First-principles data

- the reaction MoCl4* → MoCl3* + Cl* on Si-terminated Mo5Si3(110): rev-vdW-DF2 (remark: the path may not begin at the reactant's pose; it probably has a faster way to split) Mo-Cl bond length in the transition state (breaking bond) 2.82 angstrom, transition-state imaginary-mode wavenumber with immobile slab atoms, sign dropped 74 cm⁻¹, net Bader charge of the adsorbate at the transition state -1.39 e, zero-point vibrational energy correction to the forward reaction barrier -0.01 eV